r2SCAN run on In3Ge2 (Pm-3m) finished: V/N = 23.8 Å³ per atom
r2SCAN+U run on Al3FeCu4O8 (P-3m1) finished: energy lowering from the most stable collinear to a spiral spin structure = 1.0 meV per magnetic atom, turn angle per unit length of the magnetic spiral = 274 ° per nm, pitch length of the magnetic spiral = 13 Å, departure from collinearity between the closest mutually rotated neighbouring moments in the spiral = 79 degrees
r2SCAN run on NbSc2O5 (C2/m) finished: formation energy per atom = -3.36 eV atom⁻¹
PBEsol run on Cr5MnN3 (Cm) finished: net magnetic moment μ = 0.11 μB/atom
r2SCAN+U run on CrZnF4 (P-1) finished: calculated energy band gap = 1.15 eV
r2SCAN run on LuTaRu4Sn2 (R-3m), (0001) surface finished: E_vac − EF = 2.81 eV
r2SCAN run on CuWSi (P4/nmm) finished: energy above the lowest-energy combination of other phases = 55 meV atom⁻¹, DOS(EF) = 0.24 per eV per atom
r2SCAN run on K6Os3Nb3O24B4 (C2/m) finished: maximum magnetic moment on an individual atom = 1.19 μB, spontaneous magnetization = 0.00 T, energy of the lowest non-ferromagnetic order relative to the ferromagnetic state = -151 meV per magnetic atom
r2SCAN+rVV10 run on Ga2SiS5 (Cmc21) finished: formation energy per atom = -0.78 eV atom⁻¹
r2SCAN+U run on AlSc2MnO6 (P-6m2) (remark: the magnetic order is undecided) finished: maximum magnetic moment on an individual atom = 3.18 μB, spontaneous magnetization = 0.00 T
r2SCAN run on (001)-oriented CaSr2Si2O7 surface (P-421m) finished: surface energy γ = 0.98 J/m^2
r2SCAN run on HfPdO4 (P-3m1) finished: formation energy per atom = -1.95 eV atom⁻¹
r2SCAN run on (10-17)-oriented Be4CaSiP2 surface (R-3m) finished: surface energy γ = 0.77 J/m^2
r2SCAN run on Hf6Ge (I4/mmm) finished: V/N = 22.3 Å³ per atom
r2SCAN run on (10-11)-oriented AlGaCr2V2 surface (P3m1) finished: surface energy γ = 2.10 J/m^2
the learned potential PET-MAD, at its own relaxed structure and not DFT's run on Nb2SeO7 (P-1) finished: equilibrium volume predicted by a machine-learned interatomic potential = 14.04 Å³ per atom, MLFF-predicted E_form after MLFF relaxation = -2.214 eV atom⁻¹, machine-learned force field energy above the hull of competing phases at MLFF-optimised geometries = 22 meV atom⁻¹
r2SCAN run on NaPb3PmO5 (P-6) finished: formation energy per atom = -1.72 eV atom⁻¹
r2SCAN run on Nb4B (Pmc21) finished: crystallographic density Dx = 8.25 g/cm³, energy above the lowest-energy combination of other phases = 36 meV atom⁻¹, cohesive energy of the solid = 6.70 eV atom⁻¹, DOS(EF) = 0.82 per eV per atom
r2SCAN run on WZrNiN4 (Cmcm) finished: maximum magnetic moment on an individual atom = 1.40 μB, spontaneous magnetization = 0.00 T, energy of the lowest non-ferromagnetic order relative to the ferromagnetic state = -60 meV per magnetic atom
r2SCAN+rVV10 run on CuCdSi3As5 (Pca21) finished: crystallographic density Dx = 4.87 g/cm³, energy above the lowest-energy combination of other phases = 16 meV atom⁻¹, cohesive energy of the solid = 3.64 eV atom⁻¹
r2SCAN+rVV10 run on NbPdS3 (Pm), no spin finished: formation energy per atom = -0.90 eV atom⁻¹
r2SCAN run on Mn3Fe6Ir3Ga4 (Cm) finished: V/N = 13.0 Å³ per atom
r2SCAN run on WSi3 (P42/mnm) finished: formation energy per atom = 0.23 eV atom⁻¹
r2SCAN+rVV10 run on SiN2O7 (Pc) finished: crystallographic density Dx = 2.15 g/cm³, energy above the lowest-energy combination of other phases = 22 meV atom⁻¹, cohesive energy of the solid = 4.48 eV atom⁻¹
r2SCAN run on HfZr2N4 (Pnma) finished: calculated smallest direct gap = 1.38 eV
r2SCAN run on Ca4Mg3H14 (P-62m) finished: ΔE for H2 release = 0.79 eV per molecule, mass loss as H2 in the first decomposition step = 2.45 %
r2SCAN+rVV10 run on AgCu2AsS4 (I-4), (100) surface finished: surface energy γ = 0.55 J/m^2
r2SCANh run on BeMgH4 (Cmcm) finished: calculated smallest direct gap = 4.75 eV, crystallographic density Dx = 1.17 g/cm³, energy above the lowest-energy combination of other phases = 13 meV atom⁻¹
r2SCAN+U run on NaMnNbO3 (P3m1) finished: formation energy per atom = -2.28 eV atom⁻¹
r2SCAN run on Ca2Fe3IrGe4 (P1) finished: V/N = 17.3 Å³ per atom
r2SCAN run on Ti10Sc8N21 (Cm) finished: B0 = 201 GPa
derived from r2SCAN and from the RPA on formation and cohesion (on r2SCAN's orbitals) run on ScTi2CN2 (Immm) finished: RPA–DFT formation energy discrepancy = 0.12 eV atom⁻¹